Calculated properties

Task: estimate the r2SCAN+D3(BJ) result for a sheet of Ga2Se3 [C2/m] (1 layer).
Answer: hole effective mass mh* harmonically averaged over directions 0.384 mₑ

Task: estimate the r2SCAN+D3(BJ) result for monoclinic SiS2 [P21/c].
Answer: hole effective mass mh* harmonically averaged over directions 1.511 mₑ, shear modulus (VRH average) 11.16 GPa, modulus of elasticity (Hill average) 27.96 GPa and Poisson's ratio (Voigt–Reuss–Hill average) 0.253

Q: What does DFT (PBEsol) give for trigonal SrCa2O3 [P-3m1]?
A: The hole effective mass mh* harmonically averaged over directions is 0.812 mₑ, the shear modulus (VRH average) is 70.76 GPa, the modulus of elasticity (Hill average) is 173.8 GPa, the elastic stiffness c11 is 196.5 GPa and the elastic stiffness c12 is 59.92 GPa.

Task: estimate the DFT (PBEsol) result for monoclinic LuSc3C3 [Cc] (remark: doubtful: the gap is so narrow that the bands may be inverted).
Answer: hole effective mass mh* harmonically averaged over directions 0.093 mₑ

Q: What does DFT (PBEsol) give for ScIn2GaO6 [R3] (remark: doubtful)?
A: The hole effective mass mh* harmonically averaged over directions is 1.612 mₑ.

Q: What does AK13 give for tetragonal AgAl5Se8 [P-42m]?
A: The hole effective mass mh* harmonically averaged over directions is 1.180 mₑ.

Q: What does LAK give for cubic NbIrCuAl [F-43m] (remark: doubtful: the gap is so narrow that the bands may be inverted)?
A: The hole effective mass mh* harmonically averaged over directions is 0.860 mₑ.

Q: What does DFT-LDA give for a two-dimensional (2D) nanosheet of monoclinic Sb6S4Te5 [Cm] (1L)?
A: The hole effective mass mh* harmonically averaged over directions is 0.515 mₑ.

Task: estimate the DFT (r2SCAN) result for Mg2Zn2S3Te [Cm] (remark: doubtful).
Answer: hole effective mass mh* harmonically averaged over directions 0.475 mₑ

Task: estimate the r2SCAN+rVV10 result for a two-dimensional (2D) nanosheet of orthorhombic Bi2Te3 [Pnma] (2-layer).
Answer: hole effective mass mh* harmonically averaged over directions 0.689 mₑ

Q: What does TASK give for a two-dimensional (2D) nanosheet of rhombohedral SnZrO3 [R-3] (3-layer)?
A: The hole effective mass mh* harmonically averaged over directions is 0.638 mₑ.

Task: estimate the rVV10 result for CoFCl [P21/m] (remark: doubtful).
Answer: hole effective mass mh* harmonically averaged over directions 8.272 mₑ